Simulation summary

Task: estimate the RPBE//rev-vdW-DF2 result for CF3C(O)CC(CF3)O(ads) → CF2C(O)CC(CF3)O(ads) + F(ads) on Al-terminated θ-phase CuAl2(001) (remark: not checked against measurements).
Answer: ΔE of reaction with adsorbates at infinite separation -1.48 eV

Q: What does RPBE//r²SCAN+rVV10 give for the etch step (*O)SiF3 + H2O(g) → *OH + SiF3(OH)(g) (H2O breaking the last Si-O back bond; once the site has reacted with 2 HF) on SiO2(101) (α-cristobalite, 4.9 F/nm²) (1.63 nm² cell) (remark: r2SCAN+rVV10 missed its lab check on barriers)?
A: The activation barrier relative to the adsorbed reactants is 1.23 eV, the transition-state energy relative to the separated reactants is 1.21 eV and the E_a,rev (from adsorbed products) is 1.38 eV.